First-principles data

Compound & Symmetry & Case & Functional & Remark & Result \\
\hline
InGa$_5$N$_6$ & P3m1 & neutral missing gallium atom (VGa) (site 2 of 5), 36-atom cell, chemical potentials of the pure elements & DFT-LDA & doubtful: it includes the strain energy of another functional's geometry & formation energy 8.3 eV \\
Pt$_6$NiPdSi$_8$ & Cm & - & PET-OMat-S (machine-learned potential) & - & volume 15 Å³/atom \\
TiSi$_2$O$_6$ & C2 & erbium substitutional on titanium (ErTi), 1 in every 4 substituted & GGA-PBEsol & - & substitution energy 2.2 eV \\
NaBi & - & slab cut parallel to the (110) plane, t$_{film}$ ≈ 12 Å, surface ∥ parent {100}_cubic, outermost Na → Li & PW91 & doubtful & density of states within about 0.2 eV of the Fermi level 0.495 states/eV per atom \\